Simulation summary

1. cubic gallium arsenide, pair made of O replacing As and Si replacing Ga (OAs–SiGa), charge -1, spin 1/2, about Cs symmetry, nucleus: As with 4 Ga at 2.43 to 2.55 Å, 2.55 Å from the atom with the most spin, mean of 2 alike: DD-PBE0 on HSE06 geometries (remark: this charge is never the stable one; the isotropic part lacks core polarization) ⁷⁵As isotropic hyperfine coupling constant a_iso 77.2 MHz, axial component T of the As-75 hyperfine tensor (A∥ = a_iso + 2T) 7.28 MHz
2. amorphous indium-zinc oxide (2:1 In:Zn), In atom (bonded to 5 O; 3.34 Å from the defect) at an O vacancy holding two H (charge 0; as two H on metals; the missing O was bonded to 3 In and 1 Zn; nearest metals In at 2.0 Å, In at 2.1 Å, In at 2.4 Å, Zn at 2.7 Å and In at 3.3 Å): r²SCAN (remark: such values missed their lab check, which had only other elements; a learned potential made the glass) ¹¹⁵In NMR quadrupolar coupling parameter C_Q -177 MHz, EFG asymmetry parameter η 0.71
3. pristine AlN(10-10), ordered monolayer of the thiol C12H23F3S (R-SH → RS* + H*, R = 12,12,12-trifluorododecyl, H* on a surface anion), packing density 3.24 molecules/nm², 1 per supercell: optB88-vdW on rev-vdW-DF2 geometries (remark: this kind of calculation missed its lab check; such changes were mostly too negative) change in work function after coating, taken as the vacuum-level step with band bending neglected -0.01 eV
4. a-InGaZnO4 (cooling rate 270 K/ps), O atom (neighbours Ga at 1.96 Å (which has 5 O), Zn at 2.09 Å (6 O), In at 2.19 Å (6 O), In at 2.23 Å (6 O)), pristine structure from quench run 7, 1 eV line broadening, absolute energy scale set by the measured peak of ZnO: r²SCAN with a full core hole (remark: such values missed their lab check; a learned potential made the glass) oxygen K-edge XAS onset (0.25 Mb cross-section threshold) 531.86 eV, E_centroid (O K-edge XAS, 528–548 eV) 538.42 eV, energy of the 1st of 4 peaks in the oxygen K-edge X-ray absorption spectrum 533.9 eV, photon energy of O K-edge absorption peak 2 of 4 537.7 eV, energy of the 3rd of 4 absorption maxima at the oxygen K edge 540.4 eV, energy of the 4th of 4 peaks in the oxygen K-edge X-ray absorption spectrum 547.0 eV
5. the gas-phase protolysis ScBr3 + (CH3)3CNH2 → Sc((CH3)3CNH)Br2 + HBr: collision-limit rate theory on ωB97M-V//ωB97X-D3(BJ) (remark: this method missed its lab check on rates; no saddle was found, and the real rate may be far lower; the pair may be trapped as a complex) log10 k_∞ at 100 °C (upper limit, k_∞ in cm³ molecule⁻¹ s⁻¹) -21.9, log10 k_∞ at 200 °C (upper limit, k_∞ in cm³ molecule⁻¹ s⁻¹) -19.5, log10 k_∞ at 300 °C (upper limit, k_∞ in cm³ molecule⁻¹ s⁻¹) -18.0, log10 k_∞ at 400 °C (upper limit, k_∞ in cm³ molecule⁻¹ s⁻¹) -16.9
6. gaseous W(PF3)4, name: tetrakis(trifluorophosphine)tungsten: binary-encounter-Bethe (BEB) theory on Hartree-Fock orbitals with an ωB97M-V threshold (remark: not checked against measurements) electron-impact total ionization cross section (TICS) at 10 eV 0.488 Å², electron-impact total ionization cross section (TICS) at 12 eV 1.44 Å², electron-impact total ionization cross section (TICS) at 15 eV 2.74 Å², electron-impact total ionization cross section (TICS) at 20 eV 5.21 Å², electron-impact total ionization cross section (TICS) at 30 eV 12.2 Å², electron-impact total ionization cross section (TICS) at 50 eV 20.1 Å²
7. reaction Co(iPr-amd)2* → Co(CH3CH(CH2)NC(CH3)NCH(CH3)CH3)(iPr-amd)* + H* on Co/Si-terminated CoSi(100) precovered with 14.1 Si per nm², 1.56 nm² cell, iPr-amd: N,N'-diisopropylacetamidinate: RPBE//rev-vdW-DF2 (remark: the surface itself rearranges; the clean surface was searched harder than the layer; DFT didn't follow the whole path; may be bound too weakly, as this method favours another spin; it binds differently on the clean surface) transition-state energy relative to that on the clean surface, both referenced to the gas phase 2.51 eV
8. amorphous Ga-Zn oxide (Ga:Zn = 1:5), Zn atom (with a share of the trapped electrons; neighbours O at 1.91, 1.97 and 2.25 Å; nearest metal Zn at 2.49 Å; 4.9 Å from the defect) at interstitial H (charge -1; as a hydroxyl; nearest metals Zn at 2.5 Å, Zn at 2.5 Å, Zn at 2.8 Å, Zn at 2.9 Å and Ga at 3.0 Å): HSE06 ΔSCF on r²SCAN geometries (remark: not checked against measurements; a learned potential made the glass; metals trap two of the electrons, and in HSE06 such forms are almost never as stable as charge +1; includes a lasting rearrangement of the glass; without the cell's charged background, about 0.2 eV higher per unit of positive charge) Zn 2p binding energy relative to the average for zinc in the defect-free film 0.17 eV
9. α-quartz SiO2(10-10) with 7.6 vicinal silanols per nm², etch step (*O)3Si(OH) + HF(g) + HF(g) → (*O)2SiF(OH) + *OH + HF(g) (HF breaking the Si-O back bond, with a second HF as the proton's relay), 1.31 nm² cell: HSE06-D3(BJ)//r²SCAN+rVV10 with a ωB97M-V cluster correction (remark: not checked against measurements; a better way to the gas may need less) desorption energy E_des of the volatile product 0.71 eV
10. short-circuited TiN(111)/ZrO2(001)/TiN(111) capacitor with a polar Pca2_1 film and Ti-terminated electrodes, 8 cation planes thick, rock-salt TiN strained to fit the film, abrupt single-domain model, polarization counted from cubic fluorite, with 1 O added for each outermost cation at its top interface: TASK on r²SCAN+rVV10 geometries (remark: not checked against measurements; such voltages were far off in lab checks, mostly with the wrong sign) built-in potential difference at zero D field (electron SBH, top minus bottom) 0.64 V
11. arsenic triselenide in C2/m, #12, Ta interstitial (Ta_i): r²SCAN+rVV10 (remark: the guest may have taken a host atom's site) QTAIM charge of the Ta atom with the defect in the +5 charge state 1.95 e
12. InP(110) slab, initially bare, with I surface coverage of 10.9 atoms per square nanometre, removal of one surface atom as InI3(g), periodic surface cell, 1.47 nm² in area: HSE06//r²SCAN+rVV10 (remark: not checked against measurements; a rebuilt layer, which a real surface needn't reach; an upper bound) E_rem, lowest value among the sites found, any ligands sourced from the surface 0.29 eV
13. clean rutile TiO2(110) surface, O atom (in CHO2; bonded to C, and to Ti of the surface; one of 2 alike) of reacted HCOOH (split into CHO2 (on Ti) and H (on O)), at a coverage of 0.87/nm²: r²SCAN ΔSCF on r²SCAN+rVV10 geometries (remark: other products may be lower) BE(O 1s) relative to E_vac of the surface prior to adsorption (single-line experimental calibration) 538.09 eV, O 1s binding energy shift relative to the substrate peak 2.03 eV, O 1s initial-state shift vs. the substrate line 0.66 eV, screening component of the substrate-referenced oxygen 1s binding-energy shift 1.37 eV
14. clean Si0.5Ge0.5(100) p(2×2) with asymmetric dimers, etch step (*Ge)2(*SiCl)GeCl → (*Ge)2GeCl2 + *Si (Cl moving from its neighbour; once the site has reacted with 1 Cl2), simulation box with 1.22 nm² in-plane area: HSE06-D3(BJ)//r²SCAN+rVV10 (remark: r2SCAN+rVV10 missed its lab check on barriers; one random arrangement of the alloy; other bonds change too; the product isn't quite the equation's) backward barrier 1.70 eV
15. bare Ta(110), ordered monolayer of the phosphonic acid C11H25O3P (R-PO(OH)2 → RPO3H* + ½ H2, R = undecyl), 5.21 molecules per nm², 2 per cell: r²SCAN+rVV10 on rev-vdW-DF2 geometries (remark: this kind of calculation missed its lab check; such changes were mostly too negative) coating-induced work function change -2.99 eV
16. hydroxylated monoclinic HfO2(-111) surface (2.3 terminal OH/nm², 2.3 bridging OH/nm²), C atom (in C8H19N2OW; bonded to 3 H and C; one of 6 alike) of the adsorbed product of the step O-W(NtBu)2(NMe2)* + H2O → O-W(NtBu)2(OH)* + HNMe2 (earlier: W(NtBu)2(NMe2)2 binds at O-H and loses NMe2 as HNMe2), at a coverage of 0.76/nm²: HSE06 ΔSCF on r²SCAN+rVV10 geometries (remark: not checked against measurements; the product may have lower forms) core-level C 1s binding-energy shift (relative to C bonded to 3 H and C in gaseous W(NtBu)2(NMe2)2) -0.04 eV